NbW [Cmmm, #65], external pressure of 5 GPa / r2SCAN meta-GGA / lattice constant a: 3.196 Å / lattice constant b: 4.527 Å / lattice constant c: 4.540 Å / density: 13.99 g/cm³ / mean distance to the nearest neighbour: 2.771 Å / shortest distance from Nb to its first shell of neighbours: 2.771 Å
InAl₂P₂As [I-4m2, #119], (110) in-plane biaxial strain of -3% / SG4 / energy relative to the unstrained cell: 14.16 meV/atom / mean in-plane stress, positive in tension: -3.434 GPa
calcium tungstate [P2/c, #13] / GAM (remark: doubtful: it includes the strain energy of another functional's geometry) / energy of formation: -2.23 eV per atom [measured: CaWO4 (I41/a): formation enthalpy -392.5 kcal/mol (298 K)]
LaAlSi₂ [P-3m1, #164] / optPBE-vdW / energy of formation: -0.52 eV per atom